Q: What does PBEsol on HSE06 geometries give for interstitial Ru (Ruᵢ) in corundum (Al₂O₃) (charge 0, spin 1, about S6 symmetry, nucleus: Ru with 2 Al at 2.20 Å and 6 O at 2.22 Å, part of the defect and with the most spin) (remark: transition-metal guests' couplings missed their lab check; the ground state is unsure; the orbital term is left out, and may be large)?
A: The ¹⁰¹Ru isotropic hyperfine constant is 74.1 MHz and the ¹⁰¹Ru uniaxial hyperfine parameter (A∥ − A_iso)/2 is 5.33 MHz.

Q: What does HISS + one-dimensional multiphonon theory with HSE06 coupling give for Cr substituting for Al (Cr_Al) in w-AlN (total spin moment of 2 μB in the +1 charge state and 3 μB in the 0 charge state) (remark: other routes probably dominate; such values missed their lab check badly, and real capture can be far faster)?
A: The direct multiphonon hole capture cross-section at 300 K, charge state 0 is 2.3e-23 cm².

Q: What does DFT (r2SCAN) give for an O atom (bonded to 2 In, 1 Ga and 1 Zn; 2.63 Å from the defect) at an O vacancy (charge 0; the missing O was bonded to 2 In, 1 Ga and 1 Zn; nearest metals Ga at 1.4 Å, In at 2.0 Å, In at 2.2 Å, Zn at 2.6 Å and Ga at 3.2 Å) in amorphous mixed oxide of indium, gallium and zinc in the atomic proportions 3:1:1 (remark: not checked against measurements; a learned potential made the glass; it may ionize in a larger cell; with the core hole its sign may differ)?
A: The initial-state oxygen 1s core-electron binding energy minus its mean value in the film without defects is 0.26 eV and the O 1s binding energy shift without final-state effects, relative to the same atom in the absence of the defect is -0.03 eV.

Q: What does DFT (r2SCAN) give for an O atom (bonded to 1 In and 2 Ga; 3.73 Å from the defect) at an O vacancy (charge 0; the missing O was bonded to 2 In and 2 Ga; nearest metals Ga at 1.5 Å, In at 1.8 Å, In at 2.2 Å, Ga at 2.5 Å and Ga at 3.7 Å) in In-Ga-O in the amorphous phase (In:Ga at. ratio 1:2) (remark: not checked against measurements; a learned potential made the glass; with the core hole its sign may differ)?
A: The initial-state oxygen 1s core-electron binding energy minus its mean value in the film without defects is 0.06 eV and the O 1s binding energy shift without final-state effects, relative to the same atom in the absence of the defect is -0.18 eV.

Q: What does r2SCAN molecular dynamics give for a recoiling F atom in AlF3 (α-AlF3 structure, bonded to 2 Al, 176-atom cell at 0 K, kicked along [-0.58 -0.37 0.94 1], 82° from pointing at a bonded neighbour, on a line that passes 0.9 Å from the F atom 2.8 Å ahead, one trajectory after a recoil of 18.8 eV)?
A: The E_kin of the PKA at 340.91 fs is 0.10 eV.

Q: What does LC-ωPBE-D3(BJ)/SMD//B3LYP-D4 give for the HfF₃-NH₂ + H₂O₂ reaction (aq, Hf–N cleavage, O–O retained, cluster model of oxidized Hf nitride surface) (3 added explicit waters, c(etchant) = 1 mol/L, via initial addition of the new group to the metal) (remark: this method missed its lab check; includes the metal's uptake of water; the metal may hold too few waters)?
A: The Gibbs free energy change from the separated reactants to the product complex at 25 °C is -162.6 kJ mol⁻¹.

Task: estimate the rev-vdW-DF2 result for N₂H₄* → NH₂NH* + H* on Ru(0001) already carrying 5.9 × 10¹⁴ CH₃/cm² (periodic surface cell of 1.02 square nanometres) (remark: this method missed its lab check on clean surfaces' barriers; any barrier to entering the layer is left out).
Answer: E_TS relative to the gas-phase reactant -0.47 eV

Q: What does r2SCAN+rVV10 give for an antiparallel bilayer of GaSe-type GaTe in AbbA AccA stacking (sites lettered from the bottom, anions in capitals) (remark: not checked against measurements)?
A: The total energy relative to AbbA BaaB stacking is 81.43 meV per unit cell and the vdW gap d_vdW (atomic plane to atomic plane) is 4.327 angstrom.

Q: What does HISS give for a near-interface O vacancy plus H at the 4H-SiC(0001)/Al₂O₃ interface (0.8 Å into a-Al₂O₃ from interface 1, Al₂O₃/4H-SiC(0001) (Si face)) (remark: one site in one model; one charge is only metastable; the passivant doesn't stay bonded at the defect; the same calculation in HSE06 missed its lab check)?
A: The (+2/+1) charge transition level above the VBM of 4H-SiC is -0.02 eV.

Task: estimate the DD-PBE0 on HSE06 geometries result for Sr substituting for Zr neighboring Nb substituting for Zr (Sr_Zr–Nb_Zr) in m-ZrO₂ (charge -2, spin 1/2, about C1 symmetry, nucleus: Zr with 7 O at 2.06 to 2.27 Å, 3.41 Å from the atom with the most spin) (remark: hardly checked against measurements for such a metal; the isotropic part lacks core polarization).
Answer: axial hyperfine parameter b of ⁹¹Zr (defined by A∥ = a + 2b) -0.47 MHz

Q: What does r2SCAN on HSE06 geometries give for Al substituting for Hf neighboring Al substituting for Hf (Al_Hf–Al_Hf) in HfO₂ (Pca2₁) (charge -1, spin 1/2, about C1 symmetry, nucleus: Hf with 7 O at 2.05 to 2.33 Å, 3.48 Å from the atom with the most spin) (remark: this charge is never the stable one; the electron may be partly the host's own; the isotropic part lacks core polarization)?
A: The ¹⁷⁷Hf Fermi contact hyperfine interaction is -6.03 MHz and the dipolar ¹⁷⁷Hf hyperfine coupling constant T (A∥ = a_iso + 2T) is 0.26 MHz.

Q: What does TASK on r2SCAN geometries give for AlSb (F-43m) at a substitutional C doping level of 2.7×10²⁰ cm⁻³ (Al-site dopant fraction x = 1.56%) (regular array of uncharged dopant atoms, r2SCAN+rVV10-optimized cell of the undoped host, spin-orbit effects omitted) (remark: not checked against measurements)?
A: The conduction valley offset ΔE_L from the band edge (undoped host) is 0.373 eV, the energy of the zone-centre electron valley measured from the conduction-band edge, without doping is 0.956 eV and the shift of the Γ-point conduction band valley relative to E_C after doping is 0.031 eV.

Q: What does RPBE give for N diffusion along the coincidence interface of Cu(111) with Ti-terminated TiN(111) (matched at 4:3 surface cells, rotated by 30°, TiN strained by -2.4% and -2.4%) (remark: the same calculation in r2SCAN missed its lab check; an idealized interface)?
A: The E(substitutional N) − E(most stable N state there) is 0.64 eV and the ΔE(N_i) relative to the most stable N state there is 0.00 eV.

Task: estimate the DD-r2SCAN result for Si substituting for Y neighboring F substituting for O (Si_Y–F_O) in cubic Y₂O₃ (minimum-energy configuration at every charge state) (remark: not checked against measurements).
Answer: relaxation volume of the defect with charge 0 -2.5 Å3, lower bound over defect orientations of the formation energy change per unit tensile biaxial strain in the (001) plane, defect charge 0 4 meV/%, biaxial strain coefficient of the defect formation energy ((001) plane, tensile positive), highest value over all orientations, charge state 0 48 meV/%, rate of change of the formation energy with uniaxial-stress tensile strain along [110], q = 0, lowest value over orientations -65 meV/% and strain derivative of the defect formation energy for uniaxial stress along [110] (tensile strain positive), charge state 0, maximum over defect orientations 103 meV/%

Q: What does optB86b-vdW on r2SCAN geometries give for Ni diffusion by exchange with a vacancy in AuAl₂ (Fm3̄m) (Al sublattice, paired with V_Al, rich limits at the elemental references or the onset of spontaneous vacancy formation, other compounds not considered) (remark: the same calculation in r2SCAN missed its lab check; an upper bound; diffusion in real samples may be far faster)?
A: The activation energy of diffusion with equilibrium vacancies, Au-rich is 1.73 eV and the activation energy of diffusion with equilibrium vacancies, Al-rich is 2.39 eV.

Q: What does TASK give for an O vacancy near the SiO₂/polar-Al₀.₂₅Ga₀.₇₅N interfaces (interface 2 between Al₀.₂₅Ga₀.₇₅N (N face, (0001̄)) and amorphous SiO₂, 2.7 Å into the SiO₂, 2 Si nearest neighbours) (remark: one site in one model; includes a wider rearrangement of the stack; not converged with the cell's size; the same calculation in HSE06 missed its lab check)?
A: The ε(+2/0) − E_VBM, Al₀.₂₅Ga₀.₇₅N is 3.02 eV.

Q: What does HSE06 on r2SCAN+rVV10 geometries give for In-doped wurtzite GaN with In on 16.7% of cation sites ((0001) film, ε_xx = ε_yy = +3%, single SQS cell (Ga₄₀In₈N₄₈), lowest unconstrained switching pathway found, 48 f.u. switched)?
A: The theoretical bandgap (at the transition state) is 2.26 eV.

Q: What does ωB97X-D3(BJ) give for the insertion reaction NiCl₂ + SiF₂ → Ni(SiClF₂)Cl in the gas phase (remark: the bond is only partly broken in the product)?
A: The Ni–Cl distance in the product (broken bond) is 2.25 angstrom, the Mayer bond order of the broken Ni-Cl bond in the product is 0.48, the distance between the newly bonded Ni and Si atoms in the product is 2.05 angstrom, the Mayer bond order of the new Ni-Si bond in the product is 1.08, the distance between the newly bonded Si and Cl atoms in the product is 2.15 angstrom and the Mayer bond order of the new Si-Cl bond in the product is 0.87.

Q: What does HISS give for interstitial H neighboring a Ga vacancy defect (Hᵢ–v_Ga) in β-Ga₂O₃ (C2/m) (Ga site in a shell of 4 O, mean radius 1.84 Å, charge states 0 and -1 with net moments of 2 μB and 1 μB respectively, the 0 state being metastable) (remark: one charge is never the lowest (negative U); the spin is unsure)?
A: The ΔQ (0/-1) is 2.78 amu^½ Å and the largest atomic displacement between the 0 and -1 charge states is 0.23 angstrom.

Task: estimate the transition-state theory on HSE06-D3(BJ)//r2SCAN+rVV10 result for the reaction Ta-N-H* + Si2Cl6 → Ta-N-Si(SiCl3)Cl2* + HCl (next cycle's ligand exchange; following N-H* + TaCl5 → N-TaCl4* + HCl and then N-TaCl4* + NH3 → N-TaCl3(NH2)* + HCl and then N-TaCl3(NH2)* + NH3 → N-TaCl2(NH2)2* + HCl and then N-TaCl2(NH2)2* + NH3 → N-TaCl(NH2)3* + HCl and then N-TaCl(NH2)3* + NH3 → N-Ta(NH2)4* + HCl; the grafted Ta is bonded to one NH of the surface; SiCl3 = trichlorosilyl) on β-Si₃N₄(0001) surface with 6.0 NH₂/nm² and 6.0 NH/nm² (computational cell spanning 1.50 nm^2) (remark: r2SCAN+rVV10 missed its lab check on barriers; a higher saddle may lie on the way).
Answer: log_10 r for barrier crossing from the gas phase (r in s⁻¹ per unoccupied site, p = 1 Torr, T = 400 °C) 2.5, log_10 k(100 °C) for barrier crossing by the adsorbed reactant (k in s⁻¹) -2.5, log_10 k(200 °C) for barrier crossing by the adsorbed reactant (k in s⁻¹) 0.8, log_10 k(300 °C) for barrier crossing by the adsorbed reactant (k in s⁻¹) 2.9 and log_10 k(400 °C) for barrier crossing by the adsorbed reactant (k in s⁻¹) 4.4

Task: estimate the HSE06 on r2SCAN geometries result for a Zn atom (bonded to 4 O; 2.57 Å from the defect) at interstitial H (charge -1; as a hydroxyl; nearest metals Zn at 2.5 Å, Zn at 2.6 Å, Ga at 2.7 Å, In at 2.7 Å and In at 2.8 Å) in amorphous In-Ga-Zn oxide (In:Ga:Zn = 5:1:6) (remark: such values missed their lab check; a learned potential made the glass; it may ionize in a larger cell; metals trap two of the electrons, and in HSE06 such forms are almost never as stable as charge +1; includes a lasting rearrangement of the glass).
Answer: ⁶⁷Zn C_Q -16.7 MHz

Task: estimate the DFT (r2SCAN) result for a missing oxygen atom with 2 added hydrogen atoms near the interface of SiO₂ with the polar faces of GaN (interface 2, GaN (0001̄) (N face)/amorphous SiO₂, d = 1.4 Å into the SiO₂) (remark: one site in one model; shallow levels aren't counted; the passivant doesn't stay bonded at the defect; a nearby site is lower; a lower state of another sort isn't counted; includes a wider rearrangement of the stack).
Answer: q(E_F = E_VBM), GaN 4 e and stable charge state for the Fermi level at the GaN conduction band minimum 0.00 e

Q: What does DFT (r2SCAN) give for interstitial F neighboring Li substituting for Zn (Fᵢ–Li_Zn) in InGaZnO₄ (P2/m) (no cation disorder, net spin moment per supercell 1 μB in charge state -1 and 0 μB in charge state -2) (remark: the pair isn't bound at some charges; this method missed its lab check)?
A: The transition level ε(−/2−) measured from the VBM is 0.75 eV and the transition level ε(−/2−) measured down from the CBM is 1.04 eV.

Task: estimate the hybrid DFT (HSE06) result for B on Ga's site next to a vacancy of Ga in zinc-blende GaAs (F-43m) (charge -2, spin 1/2, about Cs symmetry, nucleus: B with 4 As at 2.13 to 2.16 Å, part of the defect, 2.13 Å from the atom with the most spin) (remark: in a test radical the isotropic part was over 25% off the all-electron value).
Answer: isotropic hyperfine parameter a for ¹¹B -8.57 MHz and A_dip(¹¹B) (A∥ = A_iso + 2A_dip) 1.33 MHz

Q: What does hybrid DFT (HSE06) give for Cd substituting for Si (Cd_Si) in 4H-SiC (P6₃mc) (4H polytype, charge +1, spin 3/2, on the hexagonal site of Si, about C3v symmetry, nucleus: C with 4 Si at 1.88 to 1.89 Å, 2.88 Å from the atom with the most spin, mean of 3 alike, the lower in isotropic coupling's size of 2 such)?
A: The isotropic HFCC for ¹³C is 3.38 MHz, the anisotropic ¹³C HFC A_aniso (A∥ = A_iso + 2A_aniso) is 1.62 MHz, the Voronoi spin population of the atom is 0.043 electrons, the l = 0 projected spin population in the atom's PAW sphere is 0.002 electrons and the p-orbital spin population in the atom's PAW sphere is 0.025 electrons.

Task: estimate the G0W0@ωB97X-D3(BJ)//ωB97X-D3(BJ) result for gaseous pyrrolidine (remark: not checked against measurements).
Answer: electron binding energy of occupied level 11, numbered downward from the highest with degenerate levels taken together 23.2 eV, electron binding energy of occupied level 12, numbered downward from the highest with degenerate levels taken together 24.1 eV and electron binding energy of occupied level 13, numbered downward from the highest with degenerate levels taken together 28.5 eV

Task: estimate the HSE06-D3(BJ)//r2SCAN+rVV10 result for the reaction Ta-O-H* + SiH(NMe2)3 → Ta-O-SiH(NMe2)2* + HNMe2 (next cycle's ligand exchange; following O-H* + TaCl5 → O-TaCl4* + HCl and then O-TaCl4* + H2O → O-TaCl3(OH)* + HCl and then O-TaCl3(OH)* + H2O → O-TaCl2(OH)2* + HCl and then O-TaCl2(OH)2* + H2O → O-TaCl(OH)3* + HCl and then O-TaCl(OH)3* + H2O → O-Ta(OH)4* + HCl; the grafted Ta is bonded to one O and one OH of the surface) on α-cristobalite SiO₂(101) surface with 4.9 single silanol groups/nm² (computational cell spanning 1.63 nm^2) (remark: r2SCAN+rVV10 missed its lab check on barriers; a barrierless path may exist; a higher saddle may lie on the way; the saddle covers only a later part of the step; the saddle covers only part of the step).
Answer: reverse barrier from the adsorbed products 0.60 eV

Q: What does transition-state theory with Eckart tunneling on r2SCAN-D4//ωB97X-D3(BJ) give for the gas-phase reaction SiCl(CH₃)₃ + PH₃ → CH₃SiCl(CH₃)PH₂ + CH₄ (remark: the same calculation in ωB97M-V missed its lab check on rates)?
A: The log10 k at 100 °C (high-pressure limit, k in cm³ molecule⁻¹ s⁻¹) is -49.0, the log10 k at 200 °C (high-pressure limit, k in cm³ molecule⁻¹ s⁻¹) is -41.6, the log10 k at 300 °C (high-pressure limit, k in cm³ molecule⁻¹ s⁻¹) is -36.7 and the log10 k at 400 °C (high-pressure limit, k in cm³ molecule⁻¹ s⁻¹) is -33.2.

Task: estimate the PBE0-D3(BJ)//ωB97X-D3(BJ) result for the Si(OCH₂)(OCH₃)₃ + CH₄ abstraction channel of the gas-phase Si(OCH₃)₄ + CH₃ reaction.
Answer: 298 K reaction enthalpy -36.0 kJ mol⁻¹

Task: estimate the ωB97M-V/SMD//B3LYP-D4 with no outer waters result for aqueous [Ge(C2H3O2)2(OH)4]²⁻ (octahedral, singlet, ligand bound by 2 carboxyl O; ligand, in any protonation state: acetate).
Answer: Ge–O(carboxyl) Wiberg bond index 0.36, lowest Ge–OH WBI 0.60 and largest Ge–O(hydroxo) Wiberg bond index 0.65

Task: estimate the LAK with a full core hole on r2SCAN geometries result for an O atom (of a hydroxyl; neighbours Ga at 1.95 Å (which has 4 O), Zn at 2.00 Å (5 O), Zn at 2.22 Å (4 O); H at 1.003 Å; 1.0 Å from the defect) at interstitial H (charge +1; as a hydroxyl; nearest metals Ga at 2.3 Å, Zn at 2.4 Å, Zn at 2.5 Å, Zn at 2.7 Å and Ga at 2.9 Å) in amorphous mixed oxide of indium, gallium and zinc in the atomic proportions 1:3:2 (remark: such values missed their lab check; a learned potential made the glass; includes a lasting rearrangement of the glass).
Answer: O K-edge XAS onset shift vs. the same atom in the defect-free structure 1.67 eV and O K-edge XAS centroid shift vs. the same atom in the defect-free structure 1.37 eV

Task: estimate the ωB97M-V/SMD//B3LYP-D4 result for the aqueous cleavage of the Si-O bond of Si(CH=CH2)(CH3)2-OSiH3 (a cluster model of a silylated oxide or low-k film) by F⁻ (3 extra explicit H2O, [etchant] = 1 M, associative pathway) (remark: this method missed its lab check).
Answer: ΔE_elec of the reactant complex vs. separated reactants -30.3 kJ mol⁻¹, electronic energy change from the separated reactants to the first transition state (forming the Si-F bond) 9.0 kJ mol⁻¹, electronic energy ΔE of the addition intermediate referenced to the free reactants -4.3 kJ mol⁻¹, electronic energy of the second saddle point (Si-O breaking) relative to the separated-reactant asymptote 4.8 kJ mol⁻¹ and E_el(product complex) − E_el(separated reactants) -4.0 kJ mol⁻¹